| Formula | Symmetry | System | Method | Remark | Result |
|---|---|---|---|---|---|
| orthorhombic BaBi2Sn(110) slab | Cmcm | 9.0 Å thick film | r²SCAN | - | average nearest-neighbor distance ⟨dNN⟩ 3.224 angstrom; slab thickness d between the centres of the outermost atoms 8.029 angstrom; smallest interatomic separation 3.084 angstrom |
| orthorhombic RhTa | Pmma | substitutional Zr impurity at the Ta site (site 1 of 2), 1 in every 12 substituted | PET-OMAD-S (machine-learned potential) | - | substitution energy -0.29 eV |
| monoclinic Au5Cu3In | Cm | - | PET-MAD-S 1.6 (machine-learned potential) | - | θD from the mean sound velocity 165.2 K |
| RhCo3Ni2 | P3m1 | - | r²SCAN | - | net spin moment 1.29 μB/atom |
| Y3GeTe2 | Immm | - | HSE06 | - | computed energy band gap 0.00 eV |
| monoclinic Cu6Ni5(100) slab | C2/m | 12.2 Å thick film | r²SCAN | - | average nearest-neighbor distance ⟨dNN⟩ 2.436 angstrom; slab thickness d between the centres of the outermost atoms 11.38 angstrom; smallest interatomic separation 2.374 angstrom |
| rhombohedral AuGaS2 | R-3m | - | PBEsol | - | computed largest gap near EF 0.524 eV; computed ε(lowest unoccupied) − ε(highest occupied) 0.524 eV |
| tetragonal Bi2FeO6 | P42/mnm | substitutional Ti impurity at the Bi site, 1 in every 8 substituted | AM05 | doubtful: it includes the strain energy of another functional's geometry | substitution energy -6.70 eV |